Simulation summary

When Cd deposited on InAlAs2 (001) is calculated with r2SCAN with HSE06 band edges (remark: this method failed a lab check: a barrier's change between two contacts on one III–V crystal; this method failed a lab check: a barrier's change between two nitrides or other such compounds on Si or Ge), the n-type Schottky barrier is 0.873 eV and the p-type Schottky barrier is 0.487 eV.